1. LuNaSSe [I41md], +1.5% uniaxial strain along [110]: GGA-PBE a 5.638 angstrom, c-axis length 11.68 angstrom, D_calc 5.530 g cm⁻³, mean nearest-neighbour (NN) spacing 2.732 angstrom, shortest bond length from S to its first coordination sphere 2.652 angstrom, maximum distance from S to its first-shell neighbors 2.996 angstrom